Q: What does MACE-MPA-0 (machine-learned potential) give for Hf2CGe (R3m)?
A: The Hill shear modulus is 77.70 GPa, the VRH-averaged elastic modulus E is 200.2 GPa, the elastic tensor component C11 is 256.5 GPa, the elastic tensor component C12 is 116.8 GPa, the elastic tensor component C13 is 103.5 GPa and the elastic tensor component C33 is 260.8 GPa.

Task: estimate the PBEsol result for TlGa3Al2As6 (P3m1).
Answer: Hill shear modulus 34.47 GPa, VRH-averaged elastic modulus E 87.72 GPa, elastic tensor component C11 113.3 GPa, elastic tensor component C12 44.31 GPa, elastic tensor component C13 32.07 GPa and elastic tensor component C33 135.4 GPa

Task: estimate the HSE03 result for Hf2N2Te (Immm).
Answer: calculated bandgap energy 1.3 eV

Task: estimate the PET-OMat-S (machine-learned potential) result for NbAgCo4 (F-43m).
Answer: heat of formation 0.0 eV/atom